Q: What does PBE give for scandium lead tantalum oxide (ScPb2TaO6) (space group Pmm2)?
A: The mean electron mass is 0.35 electron masses.

Q: What does r²SCAN give for the Pt-Mn-Ga compound Pt2MnGa (space group Fm-3m)?
A: The net moment is 1.07 μB per atom.

Q: What does HSE06@PBE give for NaSbO2 (space group P4mm) (remark: doubtful: the k-points may have missed a band edge, or a crossing of bands)?
A: The theoretical band gap is 1.72 eV.

Q: What does PBEsol give for ordered Rb0.5Li0.5TaO3 (space group Fm-3m) (remark: without LO-TO splitting)?
A: The top optical phonon is 929 cm⁻¹.

Q: What does HSE06 give for an atomically thin sheet of PtHfSe2Te2?
A: The theoretical smallest direct gap is 1.200 eV.

Task: estimate the PBEsol result for TaNb2P3 (space group Fdd2) (+1.5% biaxial strain in the (001) plane, other dimensions held).
Answer: mean distance to the nearest neighbour 2.535 Å, shortest distance from P to its first shell of neighbours 2.535 Å and longest distance from P to its first shell of neighbours 2.556 Å

Task: estimate the PBE result for CrTaCN (space group Pmm2) (at 4 GPa) (remark: doubtful).
Answer: density of states within about 0.2 eV of the Fermi level 0.188 states/eV per atom and mean Fermi velocity 2.836 10⁵ m/s

Q: What does LDA give for Ge2As2Te5 (space group P3m1) (remark: doubtful: it includes the strain energy of another functional's geometry)?
A: The energy relative to the P-3m1 order with 29% unlike pairs is 14.55 meV/atom.

Q: What does PBE give for ordered SnGeSe1.5Te1.5 (space group Cm)?
A: The energy of formation is -0.21 eV per atom.

Q: What does LDA give for manganese tin chloride (MnSnCl6) (space group R3)?
A: The largest spin moment on one atom is 4.339 μB.

Task: estimate the PBE result for ordered SrZr0.5Ti0.5O3 (space group Amm2) (started as Amm2).
Answer: elastic Debye temperature 447.9 K

Task: estimate the PBEsol result for hafnium zirconium tantalum oxide (HfZr2TaO8) (space group P-4m2) (-2% biaxial strain in the (100) plane) (remark: doubtful).
Answer: density of states within about 0.4 eV of the Fermi level 0.297 states/eV per atom